Simulation summary

Formula  Space group  Method  Direct-transition absorption onset at α = 1 × 10⁴ cm⁻¹ [eV]  Calculated E$_{onset}$ − E$_{g}$ [eV]  Direct-transition absorption onset at α = 10 × 10⁴ cm⁻¹ [eV]  Absorption coefficient at 589 nm from direct transitions [per μm]  Ideal solar cell efficiency η (thickness L = 0.5 μm, direct absorption) [%]
BaZr(AsO4)2  C2/m  r²SCAN shifted to the HSE06 gap  6.31  0.58  6.79  0.00  0.0
tribarium tungstate (Ba$_{3}$WO$_{6}$)  #1  r²SCAN shifted to the HSE06 gap  4.53  0.16  5.07  0.00  0.0
usovite-type V$_{2}$MnCaBa$_{2}$F$_{14}$  -  r²SCAN+U shifted to the HSE06 gap  3.79  0.19  4.52  0.00  0.2
NpPO$_{4}$F  #12  r²SCAN shifted to the HSE06 gap  3.73  0.03  5.53  0.00  0.4
CrLi$_{5}$Br$_{4}$Cl$_{4}$  #65  r²SCAN+U shifted to the HSE06 gap  3.54  0.24  3.68  0.00  1.3
BiNO$_{6}$Se  #15  r²SCAN+rVV10 shifted to the HSE06 gap  4.61  0.15  5.18  0.00  0.0
FeHgHF$_{6}$  #1  r²SCAN+U shifted to the HSE06 gap  4.82  0.38  5.29  0.00  0.0
Sr2H3F  Pmc21  r²SCAN shifted to the HSE06 gap  5.40  0.25  5.53  0.00  0.0